Calculated properties

formula  space group  system  method  volume of the crystal at 1400 K from ab initio molecular dynamics [Å³/atom]
PdTa2  Fmmm, No. 69  temperature: 1400, phases: crystal  r²SCAN+rVV10  17.18